Calculations on Au₆ZnGa [Cmmm] (sheared by +1.5% between the [010] and [100] axes) with r²SCAN yield a density of states within about 0.2 eV of the Fermi level of 0.275 states/eV per atom, an energy relative to the unstrained cell of 0.402 meV/atom and a shear stress of 0.502 GPa. Calculations on Hf₂Mn₃Ga [R-3m] with r²SCAN yield a density of states within about 0.2 eV of the Fermi level of 0.781 states/eV per atom. Calculations on SrMnGa [P4/nmm] with PBEsol+SOC yield a density of states within about 0.2 eV of the Fermi level of 0.778 states/eV per atom, a largest spin moment on one atom of 3.152 μB and a largest orbital moment on one atom, in size of 0.019 μB. With optPBE-vdW, we obtain for Pd₅In [Cmmm] (sheared by +2.4% between the [010] and [100] axes) a density of states within about 0.2 eV of the Fermi level of 0.901 states/eV per atom. Calculations on Ni₆Ga₂Al [C2/m] with HSE yield a density of states within about 0.2 eV of the Fermi level of 0.409 states/eV per atom. Calculations on Ta6V2Pd [Immm] with r²SCAN+SOC yield a density of states within about 0.2 eV of the Fermi level of 0.851 states/eV per atom. Calculations on SrCuGe₃ [I4mm] (with the lattice vectors of SrPdGe₃) with BEEF-vdW yield a density of states within about 0.2 eV of the Fermi level of 0.274 states/eV per atom. With HSE, we obtain for TiV2Ga3 [Cmmm] a density of states within about 0.2 eV of the Fermi level of 0.307 states/eV per atom, a shear modulus (Hill average) of 88.34 GPa, a Young's modulus (Hill average) of 221.6 GPa, a Poisson's ratio (Hill average) of 0.254, a longitudinal speed of sound in a polycrystal of 6.202 km/s and a transverse speed of sound in a polycrystal of 3.562 km/s. Calculations on TcCuF₆ [R-3] with OFR2 (remark: doubtful: the average over energy may be far from the value at the Fermi level itself, and can even change the other way) yield a density of states within about 0.2 eV of the Fermi level of 1.484 states/eV per atom. With LDA, we obtain for B8 AlAs (+1% (0001) biaxial strain) a density of states within about 0.2 eV of the Fermi level of 0.186 states/eV per atom, a mean Fermi velocity of 7.146 10⁵ m/s, an energy relative to the unstrained cell of 1.276 meV/atom and a mean in-plane stress, positive in tension of 1.284 GPa. With r²SCAN, we obtain for La₂CoAg [P2₁/m] a density of states within about 0.2 eV of the Fermi level of 0.701 states/eV per atom. Calculations on ScHfTi₅Nb [Amm2] with GGA-PBEsol yield a density of states within about 0.2 eV of the Fermi level of 1.041 states/eV per atom. Calculations on In3Se2S [Immm] (on the lattice of Sc3Se2S) with r²SCAN yield a density of states within about 0.2 eV of the Fermi level of 0.362 states/eV per atom. Calculations on Au₂PbGa₂ [P6₃/mmc] with PBEsol+SOC (remark: doubtful) yield a density of states within about 0.2 eV of the Fermi level of 0.365 states/eV per atom. Calculations on Sr₆Pt₂Au [P-31m] with BLYP yield a density of states within about 0.2 eV of the Fermi level of 0.536 states/eV per atom. With r²SCAN+D3(BJ), we obtain for W2SeTe3 [Pm] (+0.75% biaxial strain in the (001) plane) a density of states within about 0.2 eV of the Fermi level of 0.173 states/eV per atom, an energy relative to the unstrained cell of 1.643 meV/atom and a mean in-plane stress, positive in tension of 1.384 GPa.